Calculated properties

| Crystal | Space group | Theory | Near-Fermi-level density of states (DOS, window half-width ≈ 0.2 eV) [states/eV per atom] |
|---|---|---|---|
| orthorhombic In2 Ir2 Mg1 Ni1 Zr3 | #38 | HSE12s | 0.444 |